alpha-quartz SiO2 [P3_221], C replacing O neighboring interstitial H, charge -1, atom: O with 2 Si at 1.59 to 1.66 Å, 2.9 Å from the defect by r²SCAN => Bader charge of O (ground state) -1.62 e, change in the Bader charge of O (from the perfect crystal) 0.00 e